crystal & functional & remark & result \\
\hline
amorphous B63Sr37 oxide & r2SCAN+rVV10 & a learned potential made the glass & isochoric specific heat capacity from harmonic phonons at 100 K 0.279 J/(g K); isochoric specific heat capacity from harmonic phonons at 150 K 0.384 J/(g K); isochoric specific heat capacity from harmonic phonons at 200 K 0.466 J/(g K); isochoric specific heat capacity from harmonic phonons at 250 K 0.534 J/(g K); isochoric specific heat capacity from harmonic phonons at 300 K 0.592 J/(g K); isochoric specific heat capacity from harmonic phonons at 400 K 0.683 J/(g K) \\
melt-quenched amorphous Fe–Si–B–P (70 at.% Fe, 7 at.% Si, 5 at.% B and 18 at.% P) & r2SCAN & a learned potential made the glass & isochoric specific heat capacity from harmonic phonons at 500 K 0.505 J/(g K); isochoric specific heat capacity from harmonic phonons at 600 K 0.512 J/(g K) \\
amorphous Ta54Hf25Zr21 oxide & r2SCAN+rVV10 & a learned potential made the glass & isochoric specific heat capacity from harmonic phonons at 500 K 0.364 J/(g K); isochoric specific heat capacity from harmonic phonons at 600 K 0.377 J/(g K) \\
glassy Zn-In-O (cation ratio Zn:In = 65:35) & r2SCAN+rVV10 & a learned potential made the glass & isochoric specific heat capacity from harmonic phonons at 100 K 0.204 J/(g K); isochoric specific heat capacity from harmonic phonons at 150 K 0.290 J/(g K); isochoric specific heat capacity from harmonic phonons at 200 K 0.354 J/(g K); isochoric specific heat capacity from harmonic phonons at 250 K 0.400 J/(g K); isochoric specific heat capacity from harmonic phonons at 300 K 0.432 J/(g K); isochoric specific heat capacity from harmonic phonons at 400 K 0.470 J/(g K) \\
glassy HfYON (19.8 at.% Hf, 17.5 at.% Y, 56.4 at.% O and 6.3 at.% N) & r2SCAN+rVV10 & a learned potential made the glass & isochoric specific heat capacity from harmonic phonons at 500 K 0.371 J/(g K); isochoric specific heat capacity from harmonic phonons at 600 K 0.382 J/(g K) \\
glassy SiLaON (25.2 at.% Si, 13 at.% La, 45.8 at.% O and 16.1 at.% N) & r2SCAN+rVV10 & a learned potential made the glass & isochoric specific heat capacity from harmonic phonons at 100 K 0.190 J/(g K); isochoric specific heat capacity from harmonic phonons at 150 K 0.283 J/(g K); isochoric specific heat capacity from harmonic phonons at 200 K 0.359 J/(g K); isochoric specific heat capacity from harmonic phonons at 250 K 0.421 J/(g K); isochoric specific heat capacity from harmonic phonons at 300 K 0.472 J/(g K); isochoric specific heat capacity from harmonic phonons at 400 K 0.546 J/(g K) \\
melt-quenched amorphous W–B (64 at.% W and 36 at.% B) & r2SCAN & a learned potential made the glass & isochoric specific heat capacity from harmonic phonons at 500 K 0.188 J/(g K); isochoric specific heat capacity from harmonic phonons at 600 K 0.193 J/(g K) \\
glassy zirconium hafnium silicon oxide (Zr$_{0.67}$Hf$_{0.25}$Si$_{0.08}$O$_2$) & r2SCAN+rVV10 & a learned potential made the glass & isochoric specific heat capacity from harmonic phonons at 500 K 0.473 J/(g K); isochoric specific heat capacity from harmonic phonons at 600 K 0.490 J/(g K) \\
glassy Si$_3$N (mass density 2.549 g cm⁻³) & r2SCAN+rVV10 & a learned potential made the glass & isochoric specific heat capacity from harmonic phonons at 100 K 0.247 J/(g K); isochoric specific heat capacity from harmonic phonons at 150 K 0.410 J/(g K); isochoric specific heat capacity from harmonic phonons at 200 K 0.540 J/(g K); isochoric specific heat capacity from harmonic phonons at 250 K 0.639 J/(g K); isochoric specific heat capacity from harmonic phonons at 300 K 0.714 J/(g K); isochoric specific heat capacity from harmonic phonons at 400 K 0.814 J/(g K) \\
glassy hafnium silicon germanium oxide (Hf$_{0.75}$Si$_{0.13}$Ge$_{0.12}$O$_2$) & r2SCAN+rVV10 & a learned potential made the glass & isochoric specific heat capacity from harmonic phonons at 500 K 0.367 J/(g K); isochoric specific heat capacity from harmonic phonons at 600 K 0.381 J/(g K) \\
glassy zirconium bismuth tellurium oxide (Bi/(Zr+Bi+Te) = 0.34, Te/(Zr+Bi+Te) = 0.26) & r2SCAN+rVV10 & a learned potential made the glass & isochoric specific heat capacity from harmonic phonons at 100 K 0.156 J/(g K); isochoric specific heat capacity from harmonic phonons at 150 K 0.220 J/(g K); isochoric specific heat capacity from harmonic phonons at 200 K 0.269 J/(g K); isochoric specific heat capacity from harmonic phonons at 250 K 0.304 J/(g K); isochoric specific heat capacity from harmonic phonons at 300 K 0.329 J/(g K); isochoric specific heat capacity from harmonic phonons at 400 K 0.360 J/(g K) \\
amorphous Si76H18C6 at 2.363 g/cm³ & r2SCAN+rVV10 & a learned potential made the glass; the alloy has partly unmixed & isochoric specific heat capacity from harmonic phonons at 100 K 0.304 J/(g K); isochoric specific heat capacity from harmonic phonons at 150 K 0.473 J/(g K); isochoric specific heat capacity from harmonic phonons at 200 K 0.606 J/(g K); isochoric specific heat capacity from harmonic phonons at 250 K 0.704 J/(g K); isochoric specific heat capacity from harmonic phonons at 300 K 0.775 J/(g K); isochoric specific heat capacity from harmonic phonons at 400 K 0.869 J/(g K) \\
glassy Si$_{0.822}$C$_{0.178}$:H (27 at.% H, mass density 1.908 g cm⁻³) & r2SCAN+rVV10 & a learned potential made the glass; the alloy has partly unmixed & isochoric specific heat capacity from harmonic phonons at 500 K 1.03 J/(g K); isochoric specific heat capacity from harmonic phonons at 600 K 1.08 J/(g K) \\
glassy In-Zn-O (cation ratio In:Zn = 54:46) & r2SCAN+rVV10 & a learned potential made the glass & isochoric specific heat capacity from harmonic phonons at 100 K 0.191 J/(g K); isochoric specific heat capacity from harmonic phonons at 150 K 0.272 J/(g K); isochoric specific heat capacity from harmonic phonons at 200 K 0.333 J/(g K); isochoric specific heat capacity from harmonic phonons at 250 K 0.376 J/(g K); isochoric specific heat capacity from harmonic phonons at 300 K 0.406 J/(g K); isochoric specific heat capacity from harmonic phonons at 400 K 0.442 J/(g K) \\
glassy silicon aluminum phosphorus oxide (Al/(Si+Al+P) = 0.25, P/(Si+Al+P) = 0.25) & r2SCAN+rVV10 & a learned potential made the glass & isochoric specific heat capacity from harmonic phonons at 500 K 0.970 J/(g K); isochoric specific heat capacity from harmonic phonons at 600 K 1.03 J/(g K) \\
glassy Si-Zr-O (cation ratio Si:Zr = 80:20) & r2SCAN+rVV10 & a learned potential made the glass; the cells have voids & isochoric specific heat capacity from harmonic phonons at 500 K 0.823 J/(g K); isochoric specific heat capacity from harmonic phonons at 600 K 0.873 J/(g K) \\
glassy In–Sb–Te (19 at.% In, 49 at.% Sb and 32 at.% Te) & r2SCAN+rVV10 & a learned potential made the glass & isochoric specific heat capacity from harmonic phonons at 100 K 0.172 J/(g K); isochoric specific heat capacity from harmonic phonons at 150 K 0.188 J/(g K); isochoric specific heat capacity from harmonic phonons at 200 K 0.195 J/(g K); isochoric specific heat capacity from harmonic phonons at 250 K 0.198 J/(g K); isochoric specific heat capacity from harmonic phonons at 300 K 0.200 J/(g K); isochoric specific heat capacity from harmonic phonons at 400 K 0.202 J/(g K) \\
glassy Ge–Sb–Se (15 at.% Ge, 35 at.% Sb and 50 at.% Se) & r2SCAN+rVV10 & a learned potential made the glass & isochoric specific heat capacity from harmonic phonons at 100 K 0.200 J/(g K); isochoric specific heat capacity from harmonic phonons at 150 K 0.232 J/(g K); isochoric specific heat capacity from harmonic phonons at 200 K 0.246 J/(g K); isochoric specific heat capacity from harmonic phonons at 250 K 0.254 J/(g K); isochoric specific heat capacity from harmonic phonons at 300 K 0.258 J/(g K); isochoric specific heat capacity from harmonic phonons at 400 K 0.262 J/(g K) \\
glassy Ge–Sb–Se (14 at.% Ge, 22 at.% Sb and 64 at.% Se) & r2SCAN+rVV10 & a learned potential made the glass & isochoric specific heat capacity from harmonic phonons at 100 K 0.205 J/(g K); isochoric specific heat capacity from harmonic phonons at 150 K 0.241 J/(g K); isochoric specific heat capacity from harmonic phonons at 200 K 0.258 J/(g K); isochoric specific heat capacity from harmonic phonons at 250 K 0.267 J/(g K); isochoric specific heat capacity from harmonic phonons at 300 K 0.272 J/(g K); isochoric specific heat capacity from harmonic phonons at 400 K 0.277 J/(g K) \\
glassy hafnium aluminum oxide (Al/(Hf+Al) = 0.23) & r2SCAN+rVV10 & a learned potential made the glass & isochoric specific heat capacity from harmonic phonons at 500 K 0.365 J/(g K); isochoric specific heat capacity from harmonic phonons at 600 K 0.378 J/(g K) \\
melt-quenched amorphous W–Al (78 at.% W and 22 at.% Al) & r2SCAN & a learned potential made the glass; some cells are partly ordered & isochoric specific heat capacity from harmonic phonons at 500 K 0.163 J/(g K); isochoric specific heat capacity from harmonic phonons at 600 K 0.164 J/(g K) \\
glassy Sn–Sb–Te (13 at.% Sn, 8 at.% Sb and 79 at.% Te) & r2SCAN+rVV10 & a learned potential made the glass & isochoric specific heat capacity from harmonic phonons at 500 K 0.197 J/(g K); isochoric specific heat capacity from harmonic phonons at 600 K 0.197 J/(g K) \\
glassy SiAlBBaON (23.7 at.% Si, 9.6 at.% Al, 5 at.% B, 3.3 at.% Ba, 30.4 at.% O and 28.1 at.% N) & r2SCAN+rVV10 & a learned potential made the glass & isochoric specific heat capacity from harmonic phonons at 500 K 0.845 J/(g K); isochoric specific heat capacity from harmonic phonons at 600 K 0.901 J/(g K) \\
glassy HfSiON (21.7 at.% Hf, 15.1 at.% Si, 42.3 at.% O and 20.9 at.% N) & r2SCAN+rVV10 & a learned potential made the glass & isochoric specific heat capacity from harmonic phonons at 500 K 0.399 J/(g K); isochoric specific heat capacity from harmonic phonons at 600 K 0.418 J/(g K) \\